First-principles data

* Rb4ICl7 (Amm2): DFT (PBEsol) (remark: doubtful) electron band mass 1.27 m_0
* BaSrAg2Sb2Se6 (Pm): MS1 electron band mass 0.28 m_0
* ordered CsK₀.₅Rb₀.₅Te₃ (Cm, no. 8): r2SCAN meta-GGA electron band mass 0.48 m_0
* MgHfTiO5 (Cmc21): DFT (PBEsol) (remark: doubtful) electron band mass 2.41 m_0
* B3PAsSb (Cm): MS1 electron band mass 0.30 m_0
* MgHg₂Te₃ (Cc, no. 9): HISS electron band mass 0.10 m_0
* ordered In₀.₂₅Al₀.₆₂₅Ga₀.₁₂₅Sb₀.₂₅As₀.₇₅ (Fmm2, no. 42): mBEEF (remark: doubtful) electron band mass 0.11 m_0
* AuAlS₂ (R3̄m, no. 166): SCAN electron band mass 0.31 m_0
* LiHf2N3 (C2/m): DFT (PBEsol) (remark: doubtful: it relaxed to a cell whose proportions differ from the given one's by over 8%) electron band mass 0.58 m_0
* ordered Mg₀.₁Zn₀.₃Cd₀.₆S₀.₂Te₀.₈ (P1, no. 1): DFT (PBEsol) (remark: doubtful: it relaxed to a cell whose proportions differ from the given one's by over 8%) electron band mass 0.08 m_0
* La₂GeI₂ (R3̄m, no. 166), atomically thin sheet, layer number N = 1: HSE06+D3 electron band mass 0.27 m_0
* ordered Pb₄SnS₄Te₀.₅Se₀.₅ (Amm2, no. 38): r2SCAN meta-GGA electron band mass 0.51 m_0
* Cu₂HfSe₃ (P2₁/m, no. 11): mBEEF electron band mass 0.53 m_0
* Ba₂CN₂Br₂ (C2/m, no. 12): r2SCAN meta-GGA electron band mass 0.44 m_0
* Ba₂AuP (R3m, no. 160): BEEF-vdW electron band mass 0.46 m_0
* Cs₂MoOCl₅ (I4mm, no. 107): r2SCAN+D3(BJ) electron band mass 2.40 m_0